## monoclinic HfO2 in P21/c, interstitial W, net spin 0 μB at charge 0 and 1 μB at charge -1
HSE06 hybrid DFT results
remark: the spin is unsure; a lower electronic state was found; from an extrapolated curve; such values missed their lab check
relaxation energy in charge state -1, from the equilibrium geometry of charge state 0: 1.61 eV
Huang–Rhys factor in charge state -1, starting from the geometry of charge state 0: 64